First-principles data

Q: What does HSE06+D3 give for BiOF2 (P-1, No. 2)?
A: The calculated direct gap Eg^dir is 2.69 eV, the calculated band gap in the presence of spin-orbit coupling is 2.30 eV, the mass per unit volume is 6.61 g/cm³ and the decomposition energy (negative if stable) is 303 meV per atom.

Experimentally, MoS2 (P63/mmc) has a density of 5.06 g/cm³ (molybdenite).
Task: estimate the HSE06+D3 result for MoS2 (P63/mmc, No. 194).
Answer: calculated direct gap Eg^dir 2.27 eV, mass per unit volume 5.33 g/cm³ and decomposition energy (negative if stable) -258 meV per atom

Q: What does hybrid DFT (HSE06) give for ZrP2O6S (I-42d)?
A: The calculated direct gap Eg^dir is 3.44 eV and the calculated band gap in the presence of spin-orbit coupling is 3.39 eV.

Task: estimate the hybrid DFT (HSE06) result for B7O6N3 (Cm, No. 8).
Answer: calculated direct gap Eg^dir 5.33 eV

Task: estimate the DFT (r2SCAN) result for SiO(SO3) (P21/c).
Answer: calculated direct gap Eg^dir 5.69 eV

Task: estimate the hybrid DFT (HSE06) result for FeAl3N4 (P63mc, No. 186).
Answer: calculated direct gap Eg^dir 3.45 eV

Q: What does hybrid DFT (HSE06) give for CdCN2 (R-3m, No. 166)?
A: The calculated direct gap Eg^dir is 3.68 eV, the mass per unit volume is 4.75 g/cm³ and the decomposition energy (negative if stable) is 99 meV per atom.

Q: What does r2SCANh give for NaCaBiTi3O3F12 (Cc, No. 9)?
A: The calculated direct gap Eg^dir is 5.03 eV, the calculated band gap in the presence of spin-orbit coupling is 4.83 eV, the mass per unit volume is 3.82 g/cm³ and the decomposition energy (negative if stable) is 39 meV per atom.

Task: estimate the DFT (r2SCAN) result for CaB2O4 (P6/mcc, No. 192).
Answer: calculated direct gap Eg^dir 5.31 eV

Task: estimate the r2SCANh result for HfNb4O8 (Cmce, No. 64).
Answer: calculated direct gap Eg^dir 1.49 eV, calculated band gap in the presence of spin-orbit coupling 1.48 eV, mass per unit volume 7.11 g/cm³ and decomposition energy (negative if stable) 38 meV per atom

Q: What does r2SCAN+U give for CuMgV2O7 (P2/c)?
A: The calculated direct gap Eg^dir is 2.10 eV.

Task: estimate the hybrid DFT (HSE06) result for Bi3NbO7 (P21).
Answer: calculated direct gap Eg^dir 3.69 eV, calculated band gap in the presence of spin-orbit coupling 3.14 eV, mass per unit volume 8.33 g/cm³ and decomposition energy (negative if stable) 8 meV per atom

Task: estimate the hybrid DFT (HSE06) result for Sc2Ti4O11 (C2/c, No. 15).
Answer: calculated direct gap Eg^dir 4.31 eV

Task: estimate the hybrid DFT (HSE06) result for Bi2Sb2C3H6Te5Cl2 (P1, No. 1).
Answer: calculated direct gap Eg^dir 0.91 eV

Q: What does hybrid DFT (HSE06) give for Sr4HfN4 (P-1, No. 2)?
A: The calculated direct gap Eg^dir is 1.88 eV.

Task: estimate the hybrid DFT (HSE06) result for CsMg6Al5Te14 (P1).
Answer: calculated direct gap Eg^dir 3.11 eV

Task: estimate the r2SCAN+U result for CaNi4O8 (R-3m).
Answer: calculated direct gap Eg^dir 0.63 eV

Q: What does hybrid DFT (HSE06) give for TlAlSe2 (I4/mcm)?
A: The calculated direct gap Eg^dir is 1.02 eV and the calculated band gap in the presence of spin-orbit coupling is 0.79 eV.

Task: estimate the hybrid DFT (HSE06) result for KNdTi2O6 (Fm-3m, No. 225) (remark: 4f levels left out).
Answer: calculated direct gap Eg^dir 3.20 eV

Q: What does hybrid DFT (HSE06) give for TlCa2SbO6 (P21/c, No. 14)?
A: The calculated direct gap Eg^dir is 2.79 eV.

Q: What does r2SCAN+U give for Cu3GeTa2NbO11 (C2/c, No. 15)?
A: The calculated direct gap Eg^dir is 1.66 eV.

Q: What does r2SCAN+rVV10 give for Na3Se4 (C2, No. 5)?
A: The calculated direct gap Eg^dir is 1.16 eV.

As measured, GaSeCl (phase not stated) has a density of 3.54 g/cm³.
Q: What does HSE06+D3 give for GaSeCl (Pmn21, No. 31)?
A: The calculated direct gap Eg^dir is 3.91 eV, the mass per unit volume is 4.05 g/cm³ and the decomposition energy (negative if stable) is -30 meV per atom.

Task: estimate the hybrid DFT (HSE06) result for KSbO2 (C2/c).
Answer: calculated direct gap Eg^dir 2.81 eV

Task: estimate the hybrid DFT (HSE06) result for hexagonal Nd(OH)3 (remark: 4f levels left out).
Answer: calculated direct gap Eg^dir 5.46 eV

Task: estimate the hybrid DFT (HSE06) result for RbRhTe2 (P-3m1).
Answer: calculated direct gap Eg^dir 1.60 eV and calculated band gap in the presence of spin-orbit coupling 0.61 eV

Task: estimate the r2SCANh result for Tl3InSb2Te2Se4 (P-3m1, No. 164).
Answer: calculated direct gap Eg^dir 0.82 eV, mass per unit volume 7.14 g/cm³ and decomposition energy (negative if stable) 38 meV per atom

Task: estimate the hybrid DFT (HSE06) result for PaNbO5 (Pnma, No. 62).
Answer: calculated direct gap Eg^dir 3.94 eV

Task: estimate the hybrid DFT (HSE06) result for Ga6W11Te6S22 (P-6, No. 174).
Answer: calculated direct gap Eg^dir 1.20 eV

Task: estimate the hybrid DFT (HSE06) result for ordered In0.75Al0.25As (P-43m, No. 215).
Answer: calculated direct gap Eg^dir 1.04 eV

Task: estimate the hybrid DFT (HSE06) result for MgCo2O4 (Pnma, No. 62).
Answer: calculated direct gap Eg^dir 3.85 eV

Task: estimate the hybrid DFT (HSE06) result for K2ThCl6 (C2/c, No. 15).
Answer: calculated direct gap Eg^dir 5.35 eV